DFT results

WTaY3La2O12 in C2, neutral W-site vacancy (V_W); r2SCAN; net magnetic moment of the vacancy supercell relative to the pristine supercell: 0.00 Bohr magnetons
lithium thorium zirconium nitride Li6ThZr2N6 in P-31m, neutral N-site vacancy (V_N); r2SCAN; net magnetic moment of the vacancy supercell relative to the pristine supercell: 1 Bohr magnetons
CdMgAgTlSe4 in I-4, neutral Tl-site vacancy (V_Tl); r2SCAN; net magnetic moment of the vacancy supercell relative to the pristine supercell: 1 Bohr magnetons
Ta2Ir2Sr3KO12 in Pn-3, neutral O-site vacancy (V_O); r2SCAN; net magnetic moment of the vacancy supercell relative to the pristine supercell: -0.10 Bohr magnetons